Simulation summary

| formula | system | functional | remark | aluminum 2p3/2 core-electron binding energy shift (ΔCEBE) from the same level in the substrate [eV] |
|---|---|---|---|---|
| amorphous Al₂O₃ surface with OH at an areal density of 7.2 nm⁻² | surface Al atom (bonded to 5 O, and to S of the adsorbate; 2.0 Å below the adsorbate-free surface's top heavy atom) beside intact adsorbed MeSH, coverage 0.90 per nm² | HSE06 ΔSCF on r2SCAN+rVV10 geometries | its lab check passed, but had no case like this; one small patch, and a learned potential made the glass; the surface is metastable, as it has a lower form | 0.64 |